Computed values

Formula, Symmetry, System, Functional, Remark, Specific surface energy [J m-2]
CaGe3O4, P-62c, (30-31) surface, r²SCAN, -, 0.56
(0 0 1)-oriented Nb5GaC2 surface, No. 71, -, r²SCAN, -, 2.05
(11-20)-oriented epsilon-TiO surface, -, -, r²SCAN, -, 1.86
(1 0 0)-oriented orthorhombic perovskite YInO3 surface, -, -, r²SCAN, -, 1.38
Sc2Mn3Ir, C2/m, (11-1) surface, r²SCAN, -, 1.88
Ca3CdTi8F40, Cm, (111) surface, r²SCAN, -, 0.20
columbite-(Mn) (MnNb2O6), -, (3 1 1)-oriented surface, r²SCAN, -, 1.01
(1 1 2)-oriented La2Ni4CuGe3 surface, No. 115, no spin, r²SCAN, -, 1.24
(2 0 -1)-oriented ZrNb2Te6 surface, No. 12, -, r2SCAN+D4, -, 0.16
(0001)-oriented Rb4HgP2 surface, No. 166, -, r²SCAN, -, 0.17
(10-10)-oriented Ta2Ni3Ge surface, No. 194, -, r²SCAN, -, 2.45
Li15TlTa16O48, P-1, (011) surface, r²SCAN, -, 0.73
(1 0 0)-oriented Cu13Ge2 surface, No. 12, -, r²SCAN, -, 1.35
RhTe7Se32, P1, (011) surface, r2SCAN+rVV10, perhaps lowered by a distortion, 0.23
(10-10)-oriented Zr5RuSb3 surface, No. 193, -, r²SCAN, -, 0.93
(1 1 1)-oriented NaCl-type CaSe surface, -, -, r2SCAN+rVV10, may be polar, 2.54
(1 0 0)-oriented Fe5Pt surface, No. 65, -, r²SCAN, -, 2.36
(1 -1 0)-oriented Zn12HfGe5O24 surface, No. 1, -, r²SCAN, -, 1.10
(1 -2 1)-oriented TiSn15H64 surface, No. 1, -, r2SCAN+rVV10, -, 0.08
La3Ni3Al, Cmcm, "(010) surface, no spin", r²SCAN, -, 0.88
Pb5S2Br6, C2/m, (001) surface, r2SCAN+rVV10, -, 0.24
LaLuSe3, Cmcm, (011) surface, r2SCAN+rVV10, -, 0.72
(2 1 0)-oriented Fe8AuSe15 surface, No. 1, -, r²SCAN, -, 0.37
Y5In2O2, Imma, (001) surface, r2SCAN+rVV10, -, 1.14